Task: estimate the DFT (PBE) result for the (110) surface of Fe2CoNi (space group P4/mmm) (4.1 Å film).
Answer: density of states within about 0.2 eV of the Fermi level 0.733 states/eV per atom, spin polarisation near the Fermi level -59.97 % and largest spin moment on one atom 2.918 μB

Q: What does PET-OMat-S (machine-learned potential) give for Al2Ga3P5 (space group Cm, no. 8)?
A: The formation energy is -0.50 eV/atom.

Task: estimate the MACE-MPA-0 (machine-learned potential) result for a neutral vacancy on the O sublattice (next to 1 Al and 3 Ga) in AlGaO3 (space group Cm, no. 8) (pure-element reservoirs, 30-atom supercell).
Answer: formation energy 5.48 eV

Task: estimate the DFT (PBE) result for Cu on the Zn site in ZnMg5O6 (space group P2/m, no. 10) (1/4 substitution).
Answer: net spin moment of the cell 1 μB and largest spin moment on one atom 0.595 μB